DFT-r2SCAN predicts that rhombohedral Cd₃GeS₄ (R3m, rhombohedral) (remark: doubtful: it includes the strain energy of another functional's geometry) has an alloy formation enthalpy from the R3m parent compounds GeS and CdS of -10.21 meV atom⁻¹.